Task: estimate the r²SCAN result for the nickel interstitial in N6 Zr5 (space group #12).
Answer: relaxation volume of one Ni interstitial 1.2 Å3 and change in total magnetization of the cell upon insertion of one Ni atom 1.09 μB

Task: estimate the r²SCAN result for the nickel interstitial in O4 Ru1 Zn1 (space group #13).
Answer: relaxation volume of one Ni interstitial 10.3 Å3 and change in total magnetization of the cell upon insertion of one Ni atom 1.94 μB

Q: What does r²SCAN give for the nickel interstitial in Ti1 W3 (space group #225)?
A: The relaxation volume of one Ni interstitial is 15.9 Å3 and the change in total magnetization of the cell upon insertion of one Ni atom is 0.00 μB.

Task: estimate the r2SCAN+rVV10 result for the nickel interstitial in ordered InAs0.75P0.25 (space group #215).
Answer: relaxation volume of one Ni interstitial 8.4 Å3 and change in total magnetization of the cell upon insertion of one Ni atom 0.00 μB